Computed values

PBEsol+D3 predicts that LaBiAl2O6 [P4/nbm, tetragonal] (remark: doubtful: it includes the strain energy of another functional's geometry) has an energy relative to the I-42m ordering of 3.462 meV per atom.

WC predicts that ordered Hf0.75Zr0.25O2 [Amm2, orthorhombic] (remark: doubtful: it includes the strain energy of another functional's geometry) has an energy relative to the I-42m ordering of -0.012 meV per atom.

r2SCAN+D3(BJ) predicts that Cu2HgSiTe4 [Aem2, orthorhombic] (remark: doubtful: it includes the strain energy of another functional's geometry) has an energy relative to the I-42m ordering of 24.13 meV per atom.